DFT-PBE run on O3-potassium chromium disulfide, neutral missing S atom (VS), cell size N_atoms = 28 finished: mean outward displacement of first-shell atoms from the defect site = 0.157 Å, maximum change in position of a host atom = 0.157 Å